According to r2SCAN, Co(Ni) in NiRu3Al4 (space group Im-3m) (sublattice concentration 1/4) (remark: doubtful) has a near-Fermi-level density of states (DOS, window half-width ≈ 0.4 eV) of 0.509 states/eV per atom.

At the HSE06@PBE level, Mg2Zn4S3Te3 (010) (space group Cm) (12.4 Å slab) shows an electron affinity χ of 3.37 eV.

According to PET-MAD-S 1.6 (machine-learned potential), Pb4SnSeS4 (space group Imm2) has a maximum zone-centre phonon frequency ω_max of the modelled cell of 226.4 cm⁻¹.

At the PBEsol level, ordered In0.75Ga0.25P (space group Amm2) shows a lattice parameter along the a axis of 4.076 angstrom, a unit cell dimension b of 8.162 angstrom, a unit-cell parameter c of 11.55 angstrom, a volumetric mass density of 4.649 g cm⁻³, a mean nearest-neighbour distance of 2.453 angstrom and a mean bond length at the P site for 4-fold coordination of 2.500 angstrom.

At the PBEsol level, the (0001) facet of low quartz (SiO2) (12.7 Å slab) shows a γ_surf of 2.38 J m-2. In experiments on SiO2 (quartz, P3121), the mean surface energy is 0.78 J/m² (powder).

According to PBE, ordered Al0.625Ga0.375P0.125As0.875 (space group Cm) has a mean bond length at the Ga site for 4-fold coordination of 2.476 angstrom and a mean bond length at the Al site for 4-fold coordination of 2.470 angstrom.

According to r2SCAN, the (11-20) surface of InAlZnO4 (space group R3m) (8.2 Å film) has a VBM depth below vacuum of 6.24 eV.

At the r2SCAN level, Hg7Se2Te5 (space group Cm) shows a mean bond length at the Se site for 4-fold coordination of 2.714 angstrom.

At the PBEsol level, a thin (110)-oriented layer of InSb (thickness ≈ 9 Å, P substituted for the outermost Sb) shows a calculated Eg^dir of 0.511 eV.

At the PBEsol level, B2 FeAl (110) (10.3 Å slab) shows a γ_surf of 2.26 J m-2.

At the optB88-vdW level, a neutral Ti vacancy in C49 TiSi2 (space group Cmcm) (30-atom cell, Si-rich) (remark: doubtful: it includes the strain energy of another functional's geometry) shows an E_f of 1.15 eV.

At the PW91 level, a 2D form of 3R-MoSe2 (space group R3m) (number of layers: 2) (remark: doubtful) shows an electron affinity χ of 3.95 eV.

According to rev-vdW-DF2, RuIr (11-20) (space group R-3m) (6.7 Å slab) has a workfunction of 4.78 eV.

At the PBE level, the (010) surface of TaNb (space group Cmmm) (9.3 Å film) (remark: doubtful: it includes the strain energy of another functional's geometry) shows a γ_surf of 2.21 J m-2.

At the PBE level, neutral V(Ga) (site 1 of 3) in Ga3Al3NAs5 (space group Pmm2) (24-atom host supercell) (remark: doubtful: the moment doesn't fit the electron count, so bands are partly filled on this k-mesh) shows a net spin magnetisation per cell of 1.13 Bohr magnetons and a maximum spin magnetic moment on a single atom of 0.377 Bohr magnetons.

According to r2SCAN, a thin (100)-oriented layer of RhCo (film thickness ca. 8 Å, {0001} surface in the underlying hexagonal setting, Al substitution at the outermost Co positions) has a near-Fermi-level density of states (DOS, window half-width ≈ 0.2 eV) of 0.710 states/eV per atom, a spin polarisation in the vicinity of the Fermi level of -23.48 % and a maximum spin magnetic moment on a single atom of 2.100 Bohr magnetons.

According to PBEsol, chalcopyrite MgSnAs2 (110) (6.5 Å slab) has a calculated electronic band gap of 0.43 eV.

According to PBEsol, a neutral P vacancy (next to 3 Al and 1 Ga) in GaAlP2 (space group R3m) (28-atom cell) has an average displacement of first-nearest-neighbor atoms away from the defect site of -0.224 angstrom and a maximum host-atom displacement Δr_max of 0.248 angstrom.

At the PBEsol level, Pb(Bi) in Bi2O2Se (space group I4/mmm) (10% Pb-doped) (remark: doubtful: the moment doesn't fit the electron count, so bands are partly filled on this k-mesh) shows a net spin magnetisation per cell of 0.778 Bohr magnetons and a maximum spin magnetic moment on a single atom of 0.072 Bohr magnetons.

According to PET-MAD-S 1.6 (machine-learned potential), Br substituting for Se in TiMoSe2Te2 (space group P-6m2) (under -0.8% of biaxial strain in the (0001) plane (on the ordered crystal's own axes), 1 in 8) (remark: doubtful: it includes the strain energy of another functional's geometry) has a substitutional energy of 0.76 eV.

According to PBE, LiBC (11-20) (space group P63/mmc) (4.1 Å slab) has an electron affinity χ of 3.52 eV.

At the PBE level, neutral V(Hf) in ordered Hf0.5Zr0.5Si (space group Pmn21) (relative to the pure elements, supercell of 32 atoms) (remark: doubtful: it includes the strain energy of another functional's geometry) shows an E_f of 3.56 eV.

According to PBEsol, Li2ScAg2 (space group C2/m) has a shortest interatomic distance of 2.548 angstrom.

According to MS2, ordered Na0.5Li0.5NbO3 (space group R3) (remark: doubtful: it includes the strain energy of another functional's geometry) has an energy of mixing ΔE_mix (reference states: LiNbO3 and NaNbO3, both in space group R3c) of 16.36 meV per atom.

According to PBEsol, Zn(Si) in WGeSi (space group I4mm) (sublattice concentration 1/9) has a near-Fermi-level density of states (DOS, window half-width ≈ 0.4 eV) of 0.252 states/eV per atom.

At the AM05 level, CdZnGe2O6 (space group R3) shows a directional harmonic mean hole mass ⟨1/mh*⟩⁻¹ of 2.216 m₀.

At the PW91 level, Nb4Ag3Al6Si3 (space group Pmm2) (remark: doubtful: it includes the strain energy of another functional's geometry) shows a formation energy from the elements of -0.21 eV/atom.

According to MACE-MPA-0 (machine-learned potential), CuPt-ordered GaP0.5As0.5 (11-20) (7.8 Å slab) has a γ_surf of 0.62 J m-2.

At the LDA level, neutral Se(Bi) in NaBiSe2 (space group R3m) (32-atom host supercell) (remark: doubtful) shows a net spin magnetisation per cell of 0.004 Bohr magnetons and a maximum spin magnetic moment on a single atom of 0.001 Bohr magnetons.

According to SevenNet-l3i5 (machine-learned potential), Co2PtAl (space group Pmmm) has a mean atomic volume of 12.7 A^3/atom.

According to PBE, ScGa2AlO6 (space group R3) has a lattice parameter along the a axis of 5.081 angstrom and a unit-cell parameter c of 13.55 angstrom.

According to HSE06@PBE, a 2D form of Hg3AsSe3SI (space group P63mc) (number of layers: 3) has a calculated Eg^dir of 1.576 eV.